Computed values

r2SCAN meta-GGA run on lanthanum nickel rhodium silicide (La2Ni4RhSi3) (space group P-4m2) finished: imaginary dielectric function ε2 (interband only) at 3 eV = 11, imaginary dielectric function ε2 (interband only) at 5 eV = 8.0
r2SCAN meta-GGA run on CaSc2Pd9 (space group R-3m) finished: imaginary dielectric function ε2 (interband only) at 0.5 eV = 64, imaginary dielectric function ε2 (interband only) at 0.75 eV = 44, imaginary dielectric function ε2 (interband only) at 1 eV = 46, imaginary dielectric function ε2 (interband only) at 1.25 eV = 40, imaginary dielectric function ε2 (interband only) at 1.5 eV = 32, imaginary dielectric function ε2 (interband only) at 2 eV = 19
r2SCAN meta-GGA run on FeCo6Ge (space group P-6m2) finished: imaginary dielectric function ε2 (interband only) at 3 eV = 14, imaginary dielectric function ε2 (interband only) at 5 eV = 6.3
r2SCAN meta-GGA run on Ti5Si2C3 (space group R-3m) finished: imaginary dielectric function ε2 (interband only) at 3 eV = 17, imaginary dielectric function ε2 (interband only) at 5 eV = 11
r2SCAN meta-GGA run on hafnium zirconium silicide (HfZrSi4) (space group Amm2) finished: imaginary dielectric function ε2 (interband only) at 3 eV = 20, imaginary dielectric function ε2 (interband only) at 5 eV = 15
r2SCAN meta-GGA run on AgZn15 intermetallic (space group P-6m2) finished: imaginary dielectric function ε2 (interband only) at 0.5 eV = 108, imaginary dielectric function ε2 (interband only) at 0.75 eV = 34, imaginary dielectric function ε2 (interband only) at 1 eV = 16, imaginary dielectric function ε2 (interband only) at 1.25 eV = 22, imaginary dielectric function ε2 (interband only) at 1.5 eV = 54, imaginary dielectric function ε2 (interband only) at 2 eV = 48
r2SCAN meta-GGA run on IrCu2 intermetallic (space group C2/m) finished: imaginary dielectric function ε2 (interband only) at 3 eV = 16, imaginary dielectric function ε2 (interband only) at 5 eV = 6.5
r2SCAN meta-GGA run on ScPd2Zn intermetallic (space group Fm-3m) finished: imaginary dielectric function ε2 (interband only) at 3 eV = 9.8, imaginary dielectric function ε2 (interband only) at 5 eV = 10
r2SCAN meta-GGA run on Mn3Al intermetallic (space group I4/mmm) finished: imaginary dielectric function ε2 (interband only) at 3 eV = 15, imaginary dielectric function ε2 (interband only) at 5 eV = 8.7
r2SCAN meta-GGA run on MgNiRh intermetallic (space group Imma) finished: imaginary dielectric function ε2 (interband only) at 0.5 eV = 119, imaginary dielectric function ε2 (interband only) at 0.75 eV = 77, imaginary dielectric function ε2 (interband only) at 1 eV = 54, imaginary dielectric function ε2 (interband only) at 1.25 eV = 39, imaginary dielectric function ε2 (interband only) at 1.5 eV = 27, imaginary dielectric function ε2 (interband only) at 2 eV = 17
r2SCAN meta-GGA run on AuSn intermetallic (space group Pnma) finished: imaginary dielectric function ε2 (interband only) at 0.5 eV = 115, imaginary dielectric function ε2 (interband only) at 0.75 eV = 52, imaginary dielectric function ε2 (interband only) at 1 eV = 32, imaginary dielectric function ε2 (interband only) at 1.25 eV = 30, imaginary dielectric function ε2 (interband only) at 1.5 eV = 29, imaginary dielectric function ε2 (interband only) at 2 eV = 26
r2SCAN meta-GGA run on calcium palladium copper germanide (Ca2Pd3CuGe4) (space group P-4m2) finished: imaginary dielectric function ε2 (interband only) at 3 eV = 4.1, imaginary dielectric function ε2 (interband only) at 5 eV = 6.8
r2SCAN meta-GGA run on ZrTi3Cu2 (space group P4mm) finished: imaginary dielectric function ε2 (interband only) at 0.5 eV = 66, imaginary dielectric function ε2 (interband only) at 0.75 eV = 53, imaginary dielectric function ε2 (interband only) at 1 eV = 42, imaginary dielectric function ε2 (interband only) at 1.25 eV = 36, imaginary dielectric function ε2 (interband only) at 1.5 eV = 31, imaginary dielectric function ε2 (interband only) at 2 eV = 29
r2SCAN meta-GGA run on PdPt2Cu (space group P4/mmm) finished: imaginary dielectric function ε2 (interband only) at 0.5 eV = 91, imaginary dielectric function ε2 (interband only) at 0.75 eV = 59, imaginary dielectric function ε2 (interband only) at 1 eV = 43, imaginary dielectric function ε2 (interband only) at 1.25 eV = 34, imaginary dielectric function ε2 (interband only) at 1.5 eV = 29, imaginary dielectric function ε2 (interband only) at 2 eV = 19
r2SCAN meta-GGA run on Al4C3OTi8 (space group P-3m1) finished: imaginary dielectric function ε2 (interband only) at 3 eV = 13, imaginary dielectric function ε2 (interband only) at 5 eV = 13
r2SCAN meta-GGA run on Zr2TiAg (space group P4/mmm) finished: imaginary dielectric function ε2 (interband only) at 0.5 eV = 58, imaginary dielectric function ε2 (interband only) at 0.75 eV = 40, imaginary dielectric function ε2 (interband only) at 1 eV = 37, imaginary dielectric function ε2 (interband only) at 1.25 eV = 53, imaginary dielectric function ε2 (interband only) at 1.5 eV = 50, imaginary dielectric function ε2 (interband only) at 2 eV = 25